Simulation summary

an O vacancy near the interface of GeO2 on Ge(110), 3.3 Å into the amorphous GeO2 from interface 1, at a site bonded to 2 Ge by r2SCAN (remark: one site in one model; shallow levels aren't counted) -> most stable charge state over the full Ge bandgap 0.00 e